Calculated properties

NpGa3 intermetallic (space group Pm-3m, #221) / r2SCAN / calculated bandgap energy: 0.00 eV
NaVTeO6 (space group P-31c) / r2SCAN / G: 30 GPa / elastic modulus (E): 78 GPa
PdRu11O48 (space group C2) / r2SCAN+rVV10 / bulk modulus: 17 GPa
rubidium neodymium oxide RbNdO2 (space group R-3m, #166) / HSE06 (remark: 4f levels left out) / calculated bandgap energy: 4.84 eV
magnesium nickel oxide Mg3NiO4 (space group Pm-3m, #221) / r2SCAN+U / formation energy per atom: -2.61 eV atom⁻¹
cadmium aluminum bismuth telluride CdAlBiTe (space group R3m, #160) / HSE06+D3 / atomic volume: 31.8 A^3/atom
Cs2Pt(IO3)6 (space group R-3, #148) / r2SCAN / formation energy per atom: -0.59 eV atom⁻¹
CdSiAsP (space group I2_12_12_1, #24) / G₀W₀@r2SCAN / calculated Eg^G₀W₀: 1.96 eV